First-principles data

When irarsite (IrAsS) (P2$_{1}$3, no. 198) is calculated with r2SCAN meta-GGA, the Ir 5d orbital occupancy per atom is 7.9, the iridium 5d band centre (filled states only, valence band top at zero) is -2.44 eV, the As 4s orbital occupancy per atom is 1.6, the arsenic 4s band centre (filled states only, valence band top at zero) is -10.69 eV, the As 4p orbital occupancy per atom is 3.3 and the arsenic 4p band centre (filled states only, valence band top at zero) is -3.50 eV. We ran r2SCAN+U on YFeF$_{6}$ (R-3, no. 148) and found that its bulk elastic modulus is 9 GPa.